bare Co(0001), O atom (in C5MoO5; bonded to C; one of 3 alike) of the adsorbed product of the step Mo(CO)6 → Mo(CO)5* + CO*, coverage 1.19 per nm²; PBEsol ΔSCF on r2SCAN+rVV10 geometries (remark: its lab check passed, but had no case like this; the product may have lower forms); O 1s binding energy (referenced to the Fermi level, calibrated to one measured line) 532.34 eV
gas-phase ion-pair production with cation rearrangement (e⁻ + ZrCl3(NiPr2) → ZrCl2(NiPr2)⁺ + Cl⁻ + e⁻); ωB97M-V//ωB97X-D3(BJ) (remark: not checked against measurements); 0 K thermochemical limit for the reaction 7.80 eV
Si vacancy near the interface of pseudomorphic Ge on Si(001), 2.1 Å into the Si from interface 1, at a site bonded to 4 Si; DFT (r2SCAN) (remark: one site in one model; one charge is only metastable; the defect moves or rebonds away from this site; a nearby site is lower; the same calculation in HSE06 missed its lab check); defect level (-1/-2) above EV of germanium 0.04 eV
H–Si(100)(2×1) with one Si–H bond per dimer atom, O atom (bonded to Mo, and to Si of the surface) of intact adsorbed MoOCl4, at a coverage of 0.85/nm²; HSE06 ΔSCF on r2SCAN+rVV10 geometries (remark: not checked against measurements; partly dissociated, with a bond stretched by over 18%; at best metastable, as a reacted form is lower; a bond of the surface opens); O 1s BE shift (reference: O attached to Mo in MoOCl4 vapor) -3.61 eV
wurtzite GaN (P63mc), B on Ga's site next to a vacancy of N, charge +1, C3v symmetry, local vibrational mode: the 5th highest of 5, 2-fold degenerate, in a phonon gap; DFT (r2SCAN) (remark: its lab check passed, but had no case like this); Δω_harm (¹¹B→¹⁰B at defect B) 3.6 cm⁻¹
an intermediate of the gas-phase addition Ta((CH3)3CN)(N(CH3)2)3 + BCl3 → Ta(BCl2NC(CH3)3)(N(CH3)2)3Cl, singlet, with both the old and the new bonds; ωB97M-V//ωB97X-D3(BJ) (remark: not checked against measurements); ΔH(298 K) relative to separated reactants -154.9 kJ/mol
Ru(0001), with a quarter layer of O in hcp hollows (2×2), C atom (bonded to 3 H and N; C-N 1.46 Å) of intact adsorbed Hf(NEtMe)4, coverage 0.57 per nm²; r2SCAN on r2SCAN+rVV10 geometries (remark: the hole is probably overscreened in this small cell; a charge-transfer final state, so the main line may lie higher); final-state partial charge on C from Bader analysis, including the charge of the core hole -0.77 e; Bader electron gain ΔN of the adsorbate in response to core ionization (overestimates the transferred charge) 0.52
Rh(CH2CHCH2)(CO)2 adsorbed on Si-terminated MnP-type RhSi(011) (axes b < a < c) precovered with 3.8 CH2CHCH2 per nm², periodic surface cell of 1.58 square nanometres; rev-vdW-DF2 (remark: the layer has a lower arrangement that the search missed); adsorbate net charge from Bader charge analysis -1.32 e; change in work function due to adsorption 0.17 eV; wavenumber of the stiffest harmonic adsorbate mode 3154 cm⁻¹
Ti2AlC (P63/mmc, hexagonal), F bound to the Ti vacancy, 3-fold Ti-coordinated F, one Al atom transferred from the Al to the Ti sublattice; PBEsol on rescaled r2SCAN geometries (remark: not checked against measurements; the lone vacancy reconstructs, with one Al atom moved from its own site to a site of Ti); interstitial F–vacancy binding energy without zero-point correction (positive = attractive) 1.78 eV; F–vacancy binding energy (relative to interstitial F, positive for attraction, with r2SCAN ZPE correction) 1.76 eV
hydroxylated monoclinic ZrO2(-111), with 4.5 bridging OH per nm², P atom (bonded to 3 O and C) of intact adsorbed BuPO3H2, coverage 0.75 per nm²; r2SCAN on r2SCAN+rVV10 geometries (remark: at best metastable, as a reacted form is lower); net Bader charge of the phosphorus atom in the ground state 3.50 e; final-state partial charge on P from Bader analysis, including the charge of the core hole 2.80 e; Bader electron gain ΔN of the adsorbate in response to core ionization (overestimates the transferred charge) 0.15
reaction Ni(CH2CHCH2)(Cp)* → Ni(Cp)* + CH2CHCH2* on Si-terminated NiSi2(111) precovered with 5.2 CH3 per nm², periodic surface cell of 1.15 square nanometres; harmonic transition-state theory on RPBE//rev-vdW-DF2 (remark: DFT didn't follow the whole path; may be too fast, as any rise to the separated fragments isn't counted); log₁₀ of the reaction probability per gas-surface collision at 300 °C, without blocking by the layer -20.3
4H-SiC (P63mc), Ga on Si's site next to Sc on Si's site, 4H polytype, charge -1, spin 1/2, on the hexagonal site of Si and the quasi-cubic site of Si, about Cs symmetry, nucleus: C with 4 Si at 1.87 to 1.90 Å, 2.82 Å from the atom with the most spin, mean of 2 alike; hybrid DFT (HSE06); isotropic HFCC for ¹³C 14.0 MHz; dipolar ¹³C hyperfine coupling constant T (A∥ = a_iso + 2T) 6.30 MHz; net unpaired spin inside the atomic Voronoi polyhedron 0.055 electrons; Ns↑ − Ns↓ in the atom's PAW sphere 0.003 electrons; p-orbital spin population in the atom's PAW sphere 0.033 electrons
Al(C2H5)3* → Al(C2H5)2* + C2H5* on the (110) face of IrAl, Al/Ir-terminated, with 9.8 F nm⁻² preadsorbed, periodic surface cell of 1.02 square nanometres; rev-vdW-DF2 (remark: the layer has a lower arrangement that the search missed; the saddle has no imaginary mode on a rigid slab; the surface itself rearranges; the search may have missed a lower arrangement of the layer; may include a further rebuilding of the surface); r(Al···C) of the scissile bond in the transition structure 2.43 Å; net Bader charge on the adsorbate in the activated complex 1.17 e; change in forward activation energy on including zero-point energy -0.01 eV
H–Ge(100)(2×1) with one Ge–H bond per dimer atom, C atom (in C4H13N2Si; bonded to 3 H and N; one of 4 alike) of the adsorbed product of the step Ge-H* + SiH(NMe2)3 → Ge-SiH(NMe2)2* + HNMe2, at a coverage of 0.78/nm²; PBEsol ΔSCF on r2SCAN+rVV10 geometries (remark: its lab check passed, but had no case like this; the product may have lower forms); C 1s BE (vs. E_vac of the adsorbate-free surface, one-point calibration to experiment) 289.93 eV
CH3C(CH2)N(ads) → CH3C(CH)N(ads) + H(ads) on Al/Cu-terminated θ-CuAl2(101); rev-vdW-DF2 (remark: not checked against measurements; the surface itself rearranges); energy change of the surface reaction, each species adsorbed on its own -0.11 eV
rutile SnO2 (P42/mnm, tetragonal), nitrogen-fluorine pair (N_O–F_O), charge 0, C2v symmetry, local vibrational mode: the 2nd highest of 3; DFT (r2SCAN) (remark: may lie within the host's longitudinal optical band); fractional contribution of the defect's nitrogen atom to the kinetic energy of the mode 0.83; kinetic energy fraction of the mode localized on the larger contributor of the 2 Sn neighbors at 1.99 Å from the defect N 0.02; fraction of the mode's kinetic energy on a Sn atom 1.99 Å from the defect's N atom (smaller fraction of 2 such atoms) 0.02; angle between the c axis and the displacement of the defect N atom 1 degrees